Simulation summary

MoO2(10-1) (P21/c) deposited on ZnTe(110) (F-43m) / r2SCAN+rVV10 / shortest film–substrate distance 1.93 angstrom / interfacial dipole energy -0.14 eV
Ta2Si on Si(111), with Se segregation / r2SCAN with HSE06 band edges (remark: this method failed its lab check) / Schottky barrier to the conduction band 0.37 eV / Schottky barrier to the valence band 0.75 eV